With r2SCAN+rVV10, we obtain for double perovskite tricalcium tellurate a ΔH$_{f}$ of -2.7 eV/atom.